compound & space group & method & result \\
\hline
AgAlSeS & No. 24 & r²SCAN & stiffness matrix element C44 24.8 GPa; stiffness matrix element C55 12.9 GPa; stiffness matrix element C66 28.8 GPa \\
Sr₄Zr₄O₁₁ & No. 6 & r²SCAN & stiffness matrix element C11 257 GPa; stiffness matrix element C12 85.4 GPa; stiffness matrix element C13 101 GPa; stiffness matrix element C22 213 GPa; stiffness matrix element C23 80.2 GPa; stiffness matrix element C33 266 GPa \\
Ba₅Re₃O₁₅Br & No. 185 & r²SCAN & stiffness matrix element C11 94.2 GPa; stiffness matrix element C12 40.4 GPa; stiffness matrix element C13 41.7 GPa; stiffness matrix element C33 89.7 GPa; stiffness matrix element C44 22.9 GPa \\
ZnMn2GeO6 & R3 & r²SCAN+U and HSE06 & stiffness matrix element C11 339 GPa; stiffness matrix element C12 152 GPa; stiffness matrix element C13 104 GPa; stiffness matrix element C33 248 GPa; stiffness matrix element C44 44.8 GPa; stiffness matrix element C14 16.6 GPa \\
TlZnPO4 & P21 & r²SCAN & stiffness matrix element C11 67.9 GPa; stiffness matrix element C12 35.6 GPa; stiffness matrix element C13 39.4 GPa; stiffness matrix element C22 93.9 GPa; stiffness matrix element C23 35.3 GPa; stiffness matrix element C33 51.9 GPa \\
Fe₂SeS₃ & No. 6 & r²SCAN & stiffness matrix element C44 97.1 GPa; stiffness matrix element C55 134 GPa; stiffness matrix element C66 136 GPa; stiffness matrix element C15 4.9 GPa; stiffness matrix element C25 -0.8 GPa; stiffness matrix element C35 -6.2 GPa \\
MgMoTeO6 & P21212 & r²SCAN+rVV10 and r²SCAN & stiffness matrix element C11 173 GPa; stiffness matrix element C12 73.4 GPa; stiffness matrix element C13 34.4 GPa; stiffness matrix element C22 167 GPa; stiffness matrix element C23 14.2 GPa; stiffness matrix element C33 86.2 GPa \\
TiAuIn & No. 216 & r²SCAN & stiffness matrix element C11 164 GPa; stiffness matrix element C12 95.5 GPa; stiffness matrix element C44 58.0 GPa \\
Cu₂SiTe₃ & No. 9 & r²SCAN+rVV10 and r²SCAN & stiffness matrix element C46 -8.9 GPa \\
MnAl₂TiO₆ & No. 146 & r²SCAN+U and HSE06 & stiffness matrix element C15 5.3 GPa \\
Mg₂ScPN₄ & No. 31 & r²SCAN & stiffness matrix element C11 267 GPa; stiffness matrix element C12 132 GPa; stiffness matrix element C13 123 GPa; stiffness matrix element C22 244 GPa; stiffness matrix element C23 92.5 GPa; stiffness matrix element C33 208 GPa \\
Cu2ZnSiTe2S2 & C2 & r²SCAN & stiffness matrix element C46 2.7 GPa \\
epsilon-VO(PO4) & Cc & r²SCAN & stiffness matrix element C11 229 GPa; stiffness matrix element C12 60.6 GPa; stiffness matrix element C13 58.7 GPa; stiffness matrix element C22 79.9 GPa; stiffness matrix element C23 10.1 GPa; stiffness matrix element C33 94.3 GPa \\
YNbPt2Sn2 & Pmn21 & r²SCAN & stiffness matrix element C11 222 GPa; stiffness matrix element C12 85.4 GPa; stiffness matrix element C13 95.8 GPa; stiffness matrix element C22 206 GPa; stiffness matrix element C23 90.3 GPa; stiffness matrix element C33 208 GPa \\
NaCaIrH₆ & No. 216 & r²SCAN & stiffness matrix element C11 89.0 GPa; stiffness matrix element C12 26.1 GPa; stiffness matrix element C44 33.0 GPa \\
chalcopyrite MgGeAs₂ & - & r²SCAN & stiffness matrix element C11 92.3 GPa; stiffness matrix element C12 43.6 GPa; stiffness matrix element C13 48.5 GPa; stiffness matrix element C33 74.0 GPa; stiffness matrix element C44 42.0 GPa; stiffness matrix element C66 34.7 GPa \\
InAlN₂ & No. 26 & r²SCAN & stiffness matrix element C44 79.8 GPa; stiffness matrix element C55 76.6 GPa; stiffness matrix element C66 74.8 GPa \\
Rb₂LiAsO₄ & No. 36 & r²SCAN & stiffness matrix element C44 11.0 GPa; stiffness matrix element C55 7.9 GPa; stiffness matrix element C66 8.2 GPa \\
Ca3Al3TaSi2O14 & P321 & r²SCAN & stiffness matrix element C11 165 GPa; stiffness matrix element C12 74.8 GPa; stiffness matrix element C13 80.8 GPa; stiffness matrix element C33 241 GPa; stiffness matrix element C44 51.5 GPa; stiffness matrix element C14 -1.2 GPa \\
ZnBeS₂ & No. 8 & r²SCAN & stiffness matrix element C44 58.0 GPa; stiffness matrix element C55 51.6 GPa; stiffness matrix element C66 38.1 GPa; stiffness matrix element C15 4.9 GPa; stiffness matrix element C25 11.9 GPa; stiffness matrix element C35 -18.1 GPa \\
MgCoCr₄O₈ & No. 119 & r²SCAN+U and HSE06 & stiffness matrix element C11 315 GPa; stiffness matrix element C12 114 GPa; stiffness matrix element C13 155 GPa; stiffness matrix element C33 257 GPa; stiffness matrix element C44 93.6 GPa; stiffness matrix element C66 54.7 GPa \\
Li₈GeO₆ & No. 185 & r²SCAN & stiffness matrix element C11 153 GPa; stiffness matrix element C12 46.9 GPa; stiffness matrix element C13 46.5 GPa; stiffness matrix element C33 148 GPa; stiffness matrix element C44 63.5 GPa \\
MgTiIrAl & No. 216 & r²SCAN & stiffness matrix element C11 216 GPa; stiffness matrix element C12 133 GPa; stiffness matrix element C44 125 GPa \\
KNaGeO₃ & No. 33 & r²SCAN & stiffness matrix element C11 70.6 GPa; stiffness matrix element C12 35.6 GPa; stiffness matrix element C13 34.4 GPa; stiffness matrix element C22 114 GPa; stiffness matrix element C23 31.1 GPa; stiffness matrix element C33 75.6 GPa \\
monoclinic Cu₂GeS₃ & - & r²SCAN & stiffness matrix element C44 30.6 GPa; stiffness matrix element C55 31.4 GPa; stiffness matrix element C66 42.4 GPa; stiffness matrix element C15 13.4 GPa; stiffness matrix element C25 -13.4 GPa; stiffness matrix element C35 0.8 GPa \\
Ga2AlAsSe3 & Cm & r²SCAN+rVV10 and r²SCAN & stiffness matrix element C11 96.8 GPa; stiffness matrix element C12 13.0 GPa; stiffness matrix element C13 21.7 GPa; stiffness matrix element C22 112 GPa; stiffness matrix element C23 28.9 GPa; stiffness matrix element C33 89.7 GPa \\
Ti2Pt2InSb & I-42d & r²SCAN & stiffness matrix element C11 212 GPa; stiffness matrix element C12 115 GPa; stiffness matrix element C13 115 GPa; stiffness matrix element C33 210 GPa; stiffness matrix element C44 66.8 GPa; stiffness matrix element C66 67.2 GPa \\
BeCdGe2P4 & I-4 & r²SCAN & stiffness matrix element C11 129 GPa; stiffness matrix element C12 55.8 GPa; stiffness matrix element C13 58.1 GPa; stiffness matrix element C33 132 GPa; stiffness matrix element C44 65.0 GPa; stiffness matrix element C66 63.6 GPa \\
Cu₂O₃ & No. 43 & r²SCAN & stiffness matrix element C44 92.0 GPa; stiffness matrix element C55 34.4 GPa; stiffness matrix element C66 93.5 GPa \\
wurtz-kesterite Ag₂FeSiS₄ & - & r²SCAN and HSE06 & stiffness matrix element C46 -1.1 GPa \\
Ag₂HgGeS₄ & No. 7 & r²SCAN & stiffness matrix element C46 -0.4 GPa \\
Li₂SO₄·H₂O & No. 4 & r²SCAN & stiffness matrix element C44 29.7 GPa; stiffness matrix element C55 18.6 GPa; stiffness matrix element C66 15.4 GPa; stiffness matrix element C15 -2.9 GPa; stiffness matrix element C25 3.6 GPa; stiffness matrix element C35 2.0 GPa \\